Computed values

InGaZnO4 in a low-density amorphous state at 5.53 g/cm³, In atom (bonded to 5 O at 2.07 to 2.20 Å), defect-free, quenched sample 8 by HSE06 on r2SCAN geometries (remark: such values missed their lab check, which had only other elements; a learned potential made the glass) => quadrupole coupling C_Q of ¹¹⁵In 51 MHz